r²SCAN run on glassy Ge–S (21 at.% Ge and 79 at.% S) (remark: a learned potential made the glass) finished: dielectric constant κ (static) = 5.339